Calculated properties

monoclinic Cu2HgSiSeTe3 (Cm), Cm order with 50% unlike pairs by PBEsol => formation energy from the elements -0.1 eV atom⁻¹
monoclinic VWGe4 (C2/m), -2.4% biaxial strain in the (100) plane by vdW-DF2 => volume per atom 16 Å3/atom